First-principles data

LiIO₃ (space group P4₂/n, No. 86)
functional: r²SCAN
field gradient Vzz (Li): 0.083 ×10²¹ V/m²
field gradient's asymmetry (Li): 0.73
quadrupole coupling size (Li): 0.081 MHz
highest NQR line (Li): 0.044 MHz
field gradient Vzz (I): -54.7 ×10²¹ V/m²
field gradient's asymmetry (I): 0.03